formula; system; theory; remark; energy of the effective phonon mode at charge +1, 1D configuration coordinate for the +1/0 transition [meV]; relaxation energy in charge state 0, from the equilibrium geometry of charge state +1 [eV]; Huang–Rhys factor S for relaxation in charge state 0 from the geometry of charge state +1; energy of the effective phonon mode at charge 0, 1D configuration coordinate for the +1/0 transition [meV]; 0 K emission peak width (FWHM) for capture of a CBM electron by the +1 charge state [eV]
monoclinic hafnium dioxide; lithium atom occupying a hafnium lattice site (Li_Hf), total magnetization (μB): 2 for q = +1, 1 for q = 0; HISS; "the same atoms are lower as another defect; such values missed their lab check"; 34; 1.69; 38; 41; 0.62